{"compound": "a free-standing (101) film of 6 cation layers cut from anatase (I41/amd) TiO2", "system": "2×1 cell, bare, doped with 2 Gd for Ti and 1 O vacancy per 39 Å² cell, dopants in the second cation layer", "method": "r2SCAN+rVV10", "remark": "not checked against measurements", "solution energy (taking up bixbyite Gd2O3 and giving off rutile TiO2) [eV per Gd]": 0.734, "change on doping in the vacuum-level step (face near the dopants minus far face) [eV]": -0.49}
{"compound": "freestanding (-111)-oriented monoclinic Hf₀.₅Zr₀.₅O₂ (P21/c) thin film with a thickness of 6 cation layers", "system": "Hf and Zr in alternate planes, with 2 H2O taken up on each face, doped with 2 Gd for Hf and 1 O vacancy per 44 Å² cell, dopants in the second cation layer at the face with the higher vacuum level before doping", "method": "LDA on r2SCAN+rVV10 geometries", "remark": "not checked against measurements", "solution energy (taking up bixbyite Gd2O3 and giving off monoclinic HfO2) [eV per Gd]": 0.324}
{"compound": "a free-standing (111) film of 6 cation layers cut from monoclinic (P21/c) ZrO2", "system": "bare, doped with 2 Gd for Zr and 1 O vacancy per 49 Å² cell, dopants in the middle layers", "method": "r2SCAN+rVV10", "remark": "not checked against measurements", "solution energy (taking up bixbyite Gd2O3 and giving off monoclinic ZrO2) [eV per Gd]": 0.647, "magnitude of the change on doping in the vacuum-level step [eV]": 0.25}
{"compound": "freestanding (101)-oriented tetragonal HfO₂ (P42/nmc) thin film with a thickness of 6 cation layers", "system": "indexed on a 3.6 × 3.6 × 5.2 Å cell, 2 H₂O adsorbed on each face, 2 Gd substituting for Hf and 1 O vacancy per 45 Å² cell, dopants in the central layers", "method": "LDA on r2SCAN+rVV10 geometries", "remark": "not checked against measurements; the doped film is only metastable", "solution energy (taking up bixbyite Gd2O3 and giving off monoclinic HfO2) [eV per Gd]": -0.549}